DFT results

r2SCAN+U run on NiRhO4 (P2/m) finished: states at the Fermi level = 0.45 per eV per atom
r2SCAN+U run on Mo₂TiBa₃O₉ (C2, no. 5) finished: energy of formation = -2.9 eV per atom
r²SCAN run on CuIr₃Sr₂As₄ (P4̄m2, no. 115) finished: interband ε2 (0.5 eV) = 70, interband ε2 (0.75 eV) = 49, interband ε2 (1 eV) = 30, interband ε2 (1.25 eV) = 20, interband ε2 (1.5 eV) = 17, interband ε2 (2 eV) = 8.8
r²SCAN run on CrMo₂W (P4mm, no. 99) finished: volume = 15 Å³ per atom